DFT results

| Formula | System | Theory | Remark | s contribution to the local spin moment in the PAW sphere [electrons] | p-projected spin density integrated over the atomic PAW sphere [electrons] | on-site d spin population (PAW sphere) [electrons] |
|---|---|---|---|---|---|---|
| amorphous InGaZnO4 generated with a cooling rate of 270 K/ps | In atom (neighbours O at 2.08, 2.15, 2.18 and 2.38 Å; nearest metal Ga at 2.99 Å; 1.13 Å from the defect) with the most spin in its sphere at an O vacancy (charge +1; the missing O was bonded to 2 In and 1 Ga; nearest metals In at 1.1 Å, In at 2.4 Å, Ga at 2.9 Å, Ga at 3.3 Å and Zn at 3.7 Å) | HSE06 on r2SCAN geometries | a learned potential made the glass; the structure isn't a minimum in HSE06; this form is never the stable one in HSE06 | 0.118 | 0.055 | 0.008 |